Calculated properties

α-cristobalite SiO2(101) with 4.9 single silanols per nm², band of the C-C stretch of CH bonded to two C and Ru (mixed with the bend of CH bonded to two C and Ru; the higher in wavenumber of 2 such; 2 modes per cell) at the reacting site before the step O-Ru(C5H5)* + H2O → O-Ru(OH)* + CpH (earlier: RuCp2 binds at O-H and loses Cp as CpH), 1.6 nm² cell by DFT-PBEsol (remark: such values missed their lab check in r2SCAN+rVV10) -> intensity-weighted mean harmonic frequency 1352 1/cm
hydrogen-terminated silicon (111) with one hydrogen atom on every surface atom, band of the C-C stretch of CH3 bonded to C (mixed with the rock of CH3 bonded to C; the higher in wavenumber of 2 such; 3 modes per cell) at the reacting site after the step Si-H* + Hf(NEtMe)4 → Si-Hf(NEtMe)3* + HNEtMe, 1.2 nm² supercell by r2SCAN+rVV10 (remark: the product may have lower forms) -> intensity-weighted mean harmonic frequency 1071 1/cm
bare Mo(110) surface, band of the umbrella of CH3 bonded to N (one mode per cell) at the reacting site after the step NMe2* → MeN=CH2* + H* (earlier: NMe2 is adsorbed alone), 1.1 nm² supercell by DFT-PBEsol (remark: such values missed their lab check in r2SCAN+rVV10; the product may have lower forms) -> harmonic normal-mode frequency 1355 1/cm
ferroelectric orthorhombic HfO2, Ti dopant on a Hf site paired with H in an interstitial position, charge +1, C1 symmetry, local vibrational mode: the 2nd highest of 3, a bend or wag of H across its bond to O by RPBE at r2SCAN's lattice -> mode frequency (harmonic) 971 1/cm
wurtzite GaN (P63mc), B on Ga's site next to Ca on Ga's site, charge -1, Cs symmetry, local vibrational mode: the 2nd highest of 8 found about its light atoms by PBEsol at r2SCAN's lattice (remark: the structure may be metastable in r2SCAN) -> mode frequency (harmonic) 877 1/cm
amorphous InGaZnO4 surface with 6.9 OH groups per nm², band of the bend of OH bonded to Ga and In (the lower in wavenumber of 2 such; one mode per cell) at the reacting site after the step O-H* + HfCl4 → O-HfCl3* + HCl, 1.2 nm² supercell by r2SCAN+rVV10 (remark: such values missed their lab check in r2SCAN+rVV10; one small patch, and a learned potential made the glass; the product may have lower forms) -> harmonic normal-mode frequency 851 1/cm
(0001) face of beta-Si3N4 carrying 6.0 NH2 sites and 6.0 NH sites per nm², band of the bend of NH bonded to Mo and Si (mixed with the Mo-N stretch of N bonded to C and Mo; one mode per cell) at the reacting site after the step N-H* + Mo(NtBu)2(NMe2)2 → N-Mo(NtBu)2(NMe2)* + HNMe2, 1.5 nm² supercell by DFT-PBEsol (remark: such values missed their lab check in r2SCAN+rVV10; the product may have lower forms) -> harmonic normal-mode frequency 1105 1/cm